4H-SiC, B_C, 4H polytype, quasi-cubic (k) C site, charge -1, no free-carrier scattering, 1e20 defects/cm³, averaged over directions; r2SCAN + T-matrix and Boltzmann transport (remark: this method missed its lab check on dopants that give free carriers; the defect's scattering is probably a little low; the change in the bonds probably reaches beyond the atoms calculated); reduction of the lattice thermal conductivity at 300 K: 7.2 %; added thermal resistivity at 300 K: 0.18 m K/kW